hexagonal rhenium diboride, Se$_{B}$, 1 in 16 by TPSS → density of states N(E) averaged over approximately E$_{F}$ ± 0.4 eV 0.157 states/eV per atom